DFT results

According to GFN1-xTB (tight binding), Ga4BPAs4 (space group Imm2, orthorhombic) has a lowest optical phonon frequency at Γ (imaginary shown as negative) of 43.94 cm^-1.
According to HISS, La2Bi2In2O (space group I4/mmm, tetragonal) has an incompressibility of 40 GPa.